Calculated properties

NiCo3Si8 [P4/mmm], Fe_{Co} defect (site 1 of 2), 1 in 12 / DFT (LDA) (remark: doubtful: it includes the strain energy of another functional's geometry) / substitution energy: 0.43 eV
Sn3Ag7Au2 [Amm2], Ga_{Sn} defect (next to 6 Ag and 6 Sn), 1 in 9 / DFT-PBEsol (remark: doubtful) / substitution energy: -0.37 eV
CuBS2 [I-42d], Rh_{Cu} defect, 1 in 8 / DFT (LDA) (remark: doubtful: it includes the strain energy of another functional's geometry) / substitution energy: 1.41 eV
Fe2U3Si7 [P2/m], Nb_{U} defect (next to 2 Fe and 12 Si), 1 in 6 / PET-OMat-S (machine-learned potential) / substitution energy: 1.05 eV